CuCoCa₂O₄ (Immm) (Immm ordering, 100% unlike pairs) was studied in HSEsol, where its calculated energy gap equals 0.0 eV.
FeScC₂ (Amm2) was studied in GGA-PBEsol, where its formation enthalpy equals -0.4 eV atom⁻¹.
Within HSE, PtFeBaP₂ (F222) is found to have a mean atomic volume of 20 Å^3/atom.
In₃Au₂Pt₆Pd (P3m1) was studied in TASK, where its D(E) averaged from about 0.4 eV below to about 0.4 eV above E_F equals 0.355 states/eV per atom.